Q: What does DFT-r2SCAN give for a (100)-oriented Ti2NbAl3 surface (Cmmm)?
A: The work function Φ is 4.07 eV.

Task: estimate the DFT-r2SCAN result for the (001) surface of La4Al3O10 (I4/mmm).
Answer: work function Φ 2.84 eV

Q: What does r²SCAN+rVV10 give for a (0001)-oriented CuGeSbTe surface (R-3m)?
A: The work function Φ is 4.33 eV.

Task: estimate the DFT-r2SCAN result for a (111)-oriented surface of NiP (nickel monophosphide) (Pbca) (treated as non-magnetic).
Answer: work function Φ 5.12 eV

Q: What does DFT-r2SCAN give for a (210)-oriented NiZnAs surface (P-43m) (treated as non-magnetic)?
A: The work function Φ is 4.67 eV.

Task: estimate the DFT-r2SCAN result for the (100) surface of La2Ir3Al9 (Cmcm).
Answer: work function Φ 3.62 eV

Task: estimate the DFT-r2SCAN result for a (0001)-oriented Y3Zr2Sn3 surface (P6_3/mcm).
Answer: work function Φ 3.17 eV

Q: What does DFT-r2SCAN give for the (111) surface of TiRu3 (Pm-3m)?
A: The work function Φ is 4.60 eV.

Task: estimate the DFT-r2SCAN result for a (0001)-oriented Ti2Mo2SnC3 surface (P6_3/mmc).
Answer: work function Φ 4.72 eV

Task: estimate the DFT-r2SCAN result for a (103)-oriented TmRh2Ge2 surface (I4/mmm).
Answer: work function Φ 4.43 eV

Task: estimate the DFT-r2SCAN result for the (001) surface of HfGa2 (I41/amd).
Answer: work function Φ 3.96 eV

Q: What does DFT-r2SCAN give for the (111) surface of V3Ni10Zn (C2/m) (no spin)?
A: The work function Φ is 4.89 eV.

Q: What does DFT-r2SCAN give for a (21-30)-oriented Hf3TaWSi3N surface (P-31m)?
A: The work function Φ is 4.50 eV.

Q: What does DFT-r2SCAN give for a (101)-oriented ZrPdSb surface (Pnma)?
A: The work function Φ is 3.78 eV.

Task: estimate the r²SCAN+rVV10 result for a (110)-oriented B2 ruthenium aluminide surface.
Answer: work function Φ 4.84 eV

Task: estimate the DFT-r2SCAN result for a (121)-oriented Y3Ni2RhSb3 surface (Pnma) (treated as non-magnetic).
Answer: work function Φ 3.80 eV

Q: What does r²SCAN+rVV10 give for the (10-11) surface of α-Hg (R-3m)?
A: The work function Φ is 4.25 eV.
When Hg (solid, R-3m) is measured, the work function is 4.46 eV (polycrystal, 173 K, photoemission).

Task: estimate the r²SCAN+rVV10 result for the (201) surface of Zr2S (Pnma).
Answer: work function Φ 3.61 eV

Q: What does DFT-r2SCAN give for a (0001)-oriented TiSn2 surface (P6_222)?
A: The work function Φ is 4.07 eV.

Task: estimate the DFT-r2SCAN result for a (10-12)-oriented Hf5Ge3 surface (P6_3/mcm).
Answer: work function Φ 3.96 eV

Q: What does DFT (LDA) give for a (021)-oriented YGe3 surface (Cmcm)?
A: The work function Φ is 4.66 eV.

Task: estimate the DFT-r2SCAN result for a (311)-oriented orthorhombic Ni4B3 surface (treated as non-magnetic).
Answer: work function Φ 5.02 eV

Q: What does DFT-r2SCAN give for a (30-31)-oriented YNi3Cu2 surface (P6/mmm) (treated as non-magnetic)?
A: The work function Φ is 4.00 eV.

Q: What does DFT-r2SCAN give for a (001)-oriented Ta13Fe2 surface (Pnnm)?
A: The work function Φ is 3.91 eV.

Task: estimate the r²SCAN+rVV10 result for a (11-21)-oriented NaMoAs2 surface (P-6m2).
Answer: work function Φ 2.99 eV

Task: estimate the DFT-r2SCAN result for the (0001) surface of Hf2Zr2C3Bi2 (P-3m1).
Answer: work function Φ 4.18 eV

Q: What does DFT-r2SCAN give for a (111)-oriented AgSn2Te3 surface (P4/mmm)?
A: The work function Φ is 4.57 eV.

Q: What does DFT-PBEsol give for a (31-42)-oriented Hf12N13 surface (R-3)?
A: The work function Φ is 2.37 eV.

Q: What does DFT-r2SCAN give for a (411)-oriented Ca3Y3Al2 surface (Im-3m)?
A: The work function Φ is 2.98 eV.

Q: What does DFT-r2SCAN give for the (116) surface of Mn5Ga2Si (I4/mmm)?
A: The work function Φ is 4.43 eV.

Q: What does DFT-r2SCAN give for a (101)-oriented CoPd surface (P4/nmm)?
A: The work function Φ is 4.65 eV.

Q: What does DFT-r2SCAN give for a (100)-oriented surface of MnAlGe (manganese aluminum germanide) (P4mm)?
A: The work function Φ is 4.30 eV.